Calculated properties

The band of the antisymmetric Mo-O stretch of O bonded to C and three Mo (mixed with the skeletal bend at Mo bonded to 10 Mo and O; one mode per cell) at the reacting site before the step OMe* + H* → MeOH (earlier: MeOH dissociates at a bond to H) on clean Mo(110) (supercell cross-section 1.1 nm²) was studied in r2SCAN+rVV10 (remark: such values missed their lab check in r2SCAN+rVV10), where its harmonic wavenumber equals 339 cm^-1 and its harmonic vibrational frequency upon H-to-D isotopic substitution equals 326 cm^-1.
Within ωB97X-D3(BJ), the vapor-phase conversion of Sn(CH$_{3}$)$_{4}$ to Sn(CH$_{3}$C(O)O)(CH$_{3}$)$_{3}$ by protonolysis with CH$_{3}$C(O)OH (byproduct CH$_{4}$) is found to have a singlet TS entropy relative to isolated reactants (T = 298 K, p = 1 bar) of -166.1 J/(mol K) and a ZPE(TS) − ΣZPE(isolated reactants) for the singlet path of -6.4 kJ mol⁻¹.